crystal	symmetry	system	method	remark	result
monoclinic TaWAs3	C2/m, no. 12	(100)-oriented surface, 22.1-Å-thick slab	r²SCAN	-	surface formation energy 0.67 J m⁻²
trigonal Na6OTe2	P-3m1, no. 164	-	r²SCAN	doubtful	reciprocal of the direction-averaged inverse hole effective mass 1.063 m0
MgCN2	Pnma	(010) surface, 4.9 Å film	HSE06	-	electron affinity 1.57 eV
tetragonal In3AuTi4	P4/mmm, no. 123	zinc substitutional on indium (Zn_In) (site 2 of 2), 1/12 substitution	r2SCAN+SOC	doubtful: it includes the strain energy of another functional's geometry	substitution energy E_sub 0.21 eV
cubic ordered Ta0.75Nb0.25Co3	Im-3m, no. 229	-	PBEsol	-	formation energy per atom -0.26 eV per atom
tetragonal AgRh4La2As3	P-4m2, no. 115	neutral silver-on-lanthanum antisite defect (Ag_La), 30-atom cell, chemical potentials of the pure elements	MACE-MPA-0 (machine-learned potential)	-	defect formation enthalpy ΔHf 3.17 eV
orthorhombic Cu5Ag	Amm2, no. 38	(010)-oriented surface, 7.9-Å-thick slab	r2SCAN+D3(BJ)	-	mean density of states in a window of roughly ±0.2 eV centred on EF 0.335 states/eV per atom
tetragonal CoTiGe2	P4/nmm, no. 129	(100)-oriented surface, 7.4-Å-thick slab	r2SCAN+rVV10	-	mean density of states in a window of roughly ±0.2 eV centred on EF 0.567 states/eV per atom
orthorhombic PbSn2InCo2	Cmmm, no. 65	-	r²SCAN	-	mean density of states in a window of roughly ±0.4 eV centred on EF 0.676 states/eV per atom; ΔH_mix relative to CoInSn (P4/mbm) and CoSnPb (P4/mbm) 9.276 meV per atom
monoclinic AsS2	P2_1, no. 4	zinc substitutional on arsenic (Zn_As) (site 3 of 4), 1/8 substitution	DD-PBE0	-	calculated maximum bandgap in the neighbourhood of the Fermi energy 1.252 eV; calculated HOMO-LUMO gap 0.690 eV; total spin magnetic moment of the cell 1 μB; largest local magnetic moment (spin contribution) 0.254 μB
antifluorite SnCa2	-	(111)-oriented surface, 8.6-Å-thick slab	PBEsol+D3(BJ)	-	electron affinity 0.98 eV
melilite-type MnSr2Si2O7	-	neutral strontium-on-manganese antisite defect (Sr_Mn), 48-atom cell, chemical potentials of the pure elements	r2SCAN+rVV10	doubtful: it includes the strain energy of another functional's geometry	defect formation enthalpy ΔHf -1.65 eV
rhombohedral Mo3Cr3Ge2	R32, no. 155	-	SevenNet-l3i5 (machine-learned potential)	-	mean atomic volume 13.7 Å³ per atom
monoclinic In5Zn2Zr4	P2/m, no. 10	-	rVV10	doubtful: it includes the strain energy of another functional's geometry	formation energy per atom -0.24 eV per atom
hexagonal Al3NiCa3Si2	P-62m, no. 189	-	r2SCAN+rVV10	-	calculated E_gap 0.00 eV
monoclinic IrZr2P	P2_1/m, no. 11	(010)-oriented surface, 5.7-Å-thick slab	PBEsol	-	mean density of states in a window of roughly ±0.2 eV centred on EF 0.905 states/eV per atom